First-principles data

Task: estimate the DFT-r2SCAN result for Pt on Si's site in beta-Si3N4 in P63/m (in its lowest form at each charge) (remark: not checked against measurements).
Answer: relaxation volume (charge -1, Fermi level at the valence band top) 8.3 Å³ and relaxation volume (charge -1, Fermi level at the conduction band bottom) 6.0 Å³

Task: estimate the r2SCAN+rVV10 result for Hf(OEt)4 adsorbed on bare Mo(110) (0.65 intact molecules per nm²).
Answer: net Bader charge on the adsorbate -0.48 e and work function change on adsorption -1.09 eV

Q: What does RPBE//rev-vdW-DF2 give for the step IrF* + H* → Ir* + HF* on the Al/Ir-terminated IrAl(110) surface (remark: the saddle is only one stage's, and another may be higher; DFT didn't follow the whole path)?
A: The activation barrier from the separately adsorbed reactants is 1.46 eV.

Q: What does DFT-HSE06 give for Lu3Pd2Ga9 in Immm (r2SCAN-relaxed structure, a < b < c)?
A: The product ρλ of resistivity and mean free path (constant mean free path, along a) is 32.2 ×10⁻¹⁶ Ω m², the product ρλ of resistivity and mean free path (constant mean free path, along b) is 39.9 ×10⁻¹⁶ Ω m², the product ρλ of resistivity and mean free path (constant mean free path, along c) is 45.2 ×10⁻¹⁶ Ω m² and the product ρλ of resistivity and mean free path (constant mean free path, from the conductivity's mean over directions) is 38.3 ×10⁻¹⁶ Ω m².

Task: estimate the DFT-r2SCAN result for a-InGaZnO (In:Ga:Zn = 2:2:1) with one O atom replaced by F (for E_F at the conduction band minimum and ½F2 and ½O2 reservoirs, at the oxygen site formerly bound to indium at 2.04, 2.06 and 2.07 Å) (remark: a learned potential made the glass; not checked against measurements; one site in one model).
Answer: formation energy (charge +1) -1.19 eV

Task: estimate the a collision-limit estimate on PBE0-D3(BJ) result for the gas-phase reaction Ti(C5Me5)Cl3 → Ti(C5Me5)Cl2 + Cl (remark: not checked against measurements).
Answer: log10 of an upper bound on the high-pressure rate constant in s⁻¹ (200 °C) -22.6, log10 of an upper bound on the high-pressure rate constant in s⁻¹ (300 °C) -15.7 and log10 of an upper bound on the high-pressure rate constant in s⁻¹ (400 °C) -10.8

Q: What does r2SCAN+rVV10 give for the reaction O-MoCl4* + AlHMe2 → O-MoHCl3* + AlMe2Cl (ligand swap with a co-reactant; following O-H* + MoCl5 → O-MoCl4* + HCl; the grafted Mo is bonded to one O of the surface) on α-cristobalite SiO2(101) terminated by 4.9 non-geminal single silanol groups per nm² (1.63 nm² slab cell)?
A: The zero-point correction to the activation barrier (from the adsorbed state) is 0.00 eV, the zero-point correction to the transition-state energy (relative to the separated reactants) is 0.11 eV, the zero-point correction to the adsorption energy before reaction is 0.11 eV and the zero-point correction to the reaction energy (from the separated reactants to the separated products) is 0.05 eV.

Q: What does DFT-r2SCAN give for a Zn atom (bonded to 4 O; 3.10 Å from the defect) at interstitial H (charge -1; as H on metal; nearest metals In at 1.8 Å, Zn at 2.0 Å, In at 2.8 Å, In at 2.9 Å and Ga at 2.9 Å) in amorphous In-Ga-Zn oxide (In:Ga:Zn = 2:1:1) (remark: not checked against measurements; a learned potential made the glass; usually not the lowest form at this charge; without the cell's charged background, about 0.2 eV higher per unit of positive charge; with the core hole its sign may differ)?
A: The initial-state Zn 1s binding-energy shift (relative to its element's mean in the defect-free film) is -0.40 eV and the initial-state Zn 1s binding-energy shift (relative to the same atom without the defect) is -0.02 eV.

Task: estimate the r2SCAN+rVV10 result for wurtzite GaN with 4.17% Nd on the cation sublattice (fully relaxed, single Ga46Nd2N48 SQS, single domain) (remark: not checked against measurements).
Answer: piezoelectric constant e33 0.85 C/m², piezoelectric constant e31 -0.45 C/m², piezoelectric constant e15 -0.34 C/m² and piezoelectric constant e31,f of a clamped film -0.69 C/m²

Q: What does r2SCAN+rVV10 give for a C atom (bonded to 2 H, C and Al; one of 3 alike) of intact adsorbed AlEt3 on a-HfO2 (6.7 OH/nm²) (θ = 0.84 nm⁻²) (remark: one small patch, and a learned potential made the glass)?
A: The bond length C-H is 1.10 Å, the bond length C-C is 1.54 Å, the bond length C-Al is 2.00 Å and the height above the adsorbate-free surface's top heavy atom is 1.2 Å.

Q: What does HSE06 ΔSCF on r2SCAN geometries give for an In atom (neighbours O at 2.01, 2.05, 2.08 and 2.11 Å; nearest metal Ga at 3.21 Å; 2.72 Å from the defect) at an O vacancy (charge +2; the missing O was bonded to 4 In; nearest metals In at 2.4 Å, In at 2.6 Å, In at 2.6 Å, In at 2.7 Å and Ga at 3.8 Å) in a-In–Ga–Zn–O with cation ratio In:Ga:Zn = 3:2:1 (remark: not checked against measurements; a learned potential made the glass; without the cell's charged background, about 0.2 eV higher per unit of positive charge)?
A: The core-level In 3d binding-energy shift (relative to its element's mean in the defect-free film) is 0.74 eV.

Q: What does r2SCAN+rVV10 give for manganese-doped Hf0.5Zr0.5O2, antipolar orthorhombic phase (Pbca), 9.38% of cation sites doped, 4.69% of oxygen sites vacant as compensation (no applied stress, one SQS realization with cell contents Zr15Hf14Mn3O61)?
A: The mean Bader charge of Mn is 1.52 e, the mean Bader charge of Hf is 2.72 e, the mean Bader charge of Zr is 2.68 e and the mean Bader charge of O is -1.36 e.

Task: estimate the B2GP-PLYP-D3(BJ)//ωB97X-D3(BJ) result for the gas-phase dissociative electron attachment e⁻ + BH2(AsH3) → BH2⁻ + AsH3 (remark: not checked against measurements; a ground state's spin is unsure; the neutral has a lower form).
Answer: thermochemical threshold energy at 0 K 0.87 eV

Task: estimate the ωB97M(2) with measured sublimation enthalpies and rev-vdW-DF2's formation energy of the solid result for the reaction 5 TaF5(g) + 37/4 SiHCl3(g) + 37/4 H2(g) → Ta5Si3(s) + 25/4 SiF4(g) + 111/4 HCl(g) (remark: the same calculation in ωB97M-V missed its lab check).
Answer: reaction enthalpy at 298 K 9.60 eV

Q: What does HSE06-D3(BJ)//r2SCAN+rVV10 with a ωB97M-V cluster correction give for the etch step (*Si)3Si(OH) + HF(g) → (*Si)2SiF(OH) + *SiH (HF breaking the Si-Si back bond) on Si(111), with one H on each top Si atom (1.15 nm² cell) (remark: r2SCAN+rVV10 missed its lab check on barriers)?
A: The activation barrier (from the adsorbed state) is 2.07 eV, the transition-state energy (relative to the separated reactants) is 1.67 eV and the reverse barrier is 2.25 eV.

Task: estimate the transition-state theory on r2SCAN+rVV10 result for the reaction [C4H12NSi]* + Mo(MeCp)(CO)2(NO) → [C4H12NSi]Mo(MeCp)(CO)(NO)* + CO (Mo(MeCp)(CO)2(NO) = dicarbonyl(methylcyclopentadienyl)(nitrosyl)molybdenum) at a full inhibitor layer of bis(dimethylamino)dimethylsilane (bound by SiMe2(NMe2)2 + H* → SiC4H12N* + C2H7N; 1.8 per nm²), less one molecule per cell, on a-Al2O3 (7.2 OH/nm²) (1.11 nm² surface unit cell, gas-phase pressure of 10 Pa) (remark: not checked against measurements; an unconfirmed saddle; one patch of a glass that a learned potential made; the slab has a lower form; with estimated vibrations).
Answer: log10 of the net rate per site in s⁻¹, ignoring competing reactions (150 °C) -15.7, log10 of the net rate per site in s⁻¹, ignoring competing reactions (250 °C) -13.1 and log10 of the net rate per site in s⁻¹, ignoring competing reactions (350 °C) -11.4